First-principles data

According to r²SCAN, a pair of substitutional Ru and F atoms on the Cu sublattice of Cu in Fm-3m (108-site supercell, pair separation 2.26 Å, lattice-site separation 2.53 Å, 2 common host neighbors) (remark: this method missed its lab check on indium's pairs in Cu and Ag) has a pair binding energy (positive when binding is favorable) of -0.166 eV.